DFT results

Compound  Space group  Theory  Result  measured
CuSnS$_{2}$O$_{8}$  P-1  r2SCAN+U  energy above hull 81 meV/atom; density 4.37 g/cm³; formation energy with spin-orbit coupling -1.388 eV/atom  -
type-I clathrate Si  Pm-3n  r2SCAN  energy above hull 93 meV/atom; cohesive energy 4.58 eV/atom; density 2.03 g/cm³  Si (Fd-3m): density = 2.3 g/cm³ (298 K, rounded value); Si (phase not stated): cohesive energy = 4.72 eV per atom (enthalpy of evaporation)